| formula | case | method | remark | result |
|---|---|---|---|---|
| surface-bound CH₃CH(CH₃)NH₂ on aluminum-terminated NiAl(100) | - | rev-vdW-DF2 | this method missed its lab check | adsorption energy (negative if bound) -1.51 eV; formation energy (against CH4(g), NH3(g) and H2(g)) 0.57 eV |
| SiMe3(OMe) adsorbed on bare monoclinic HfO2(-111) | coverage 0.76 per nm², intact | rev-vdW-DF2//r2SCAN+rVV10 | not checked against measurements | adsorption energy (negative if bound) -1.13 eV |
| CH₃OH on CH₃-precovered Ru(0001) (5.9 CH₃/nm²) | 1.02 nm² cell | optB88-vdW//rev-vdW-DF2 | the same calculation in rev-vdW-DF2 missed its lab check on clean surfaces | adsorption energy (negative if bound) -0.63 eV; change in adsorption energy from the clean surface (positive if weaker) 0.15 eV |
| RuCl2(CO)3 adsorbed on Ru/Si-terminated CsCl-type RuSi(110) precovered with 4.1 I per nm² | 0.97 nm² cell | optB88-vdW//rev-vdW-DF2 | the same calculation in rev-vdW-DF2 missed its lab check on clean surfaces | adsorption energy (negative if bound) -1.94 eV |
| ZrCl₄ on the bare TiC(100) surface | coverage 0.82 per nm², intact | rev-vdW-DF2 | the same calculation in r2SCAN+rVV10 missed its lab check | adsorption energy (negative if bound) -2.62 eV |
| OH/anatase-TiO₂(001), clean surface | coverage 0.78 per nm², intact | HSE06-D3//r2SCAN+rVV10 | not checked against measurements; the real surface's reconstruction is left out; the surface is metastable, as it has a lower form; a bond of the surface opens | adsorption energy (negative if bound) -2.45 eV |
| Rh(C₂H₄)₂(acetylacetonato) complex on Rh(111) pre-dosed with 10.2 H per nm² | 1.57 nm² cell, acac: acetylacetonate | optB88-vdW//rev-vdW-DF2 | the same calculation in rev-vdW-DF2 missed its lab check on clean surfaces | adsorption energy (negative if bound) -2.17 eV |
| adsorbed AsH₃ on a bare β-Si₃N₄ (0001) surface | coverage 0.67 per nm², intact | HSE06-D3//r2SCAN+rVV10 | not checked against measurements; the surface is metastable, as it has a lower form; at best metastable, as a reacted form is lower in r2SCAN+rVV10 | adsorption energy (negative if bound) -1.76 eV |